| Crystal | Space group | Method | Formation energy from the elements [eV atom⁻¹] |
|---|---|---|---|
| cubic ordered CuI<sub>0.75</sub>Br<sub>0.25</sub> | P-43m, #215 | PET-OMAD-S (machine-learned potential) | -0.26 |